{"compound": "BaCsF3", "space_group": "No. 15", "method": "DFT (r2SCAN)", "r²SCAN energy gap without spin-orbit interaction [eV]": 6.42}
{"compound": "Ga2HgSe2", "space_group": "No. 166", "method": "DFT (r2SCAN)", "r²SCAN energy gap without spin-orbit interaction [eV]": 1.50}
{"compound": "KRbF2", "space_group": "No. 166", "method": "DFT (r2SCAN)", "r²SCAN energy gap without spin-orbit interaction [eV]": 6.65}
{"compound": "Na4Cd3(CO3)4(OH)2", "space_group": "No. 14", "method": "DFT (r2SCAN)", "r²SCAN energy gap without spin-orbit interaction [eV]": 3.56}